Simulation summary

* ordered Mg0.5Hg0.5S [R3m]: r2SCAN meta-GGA frequency-pressure slope of the highest phonon mode 9.6 cm-1/GPa, −d ln ω_max/d ln V 1.71, lowest Grüneisen parameter among modes from 50 cm-1 upward 0.93, bulk modulus (K) 59 GPa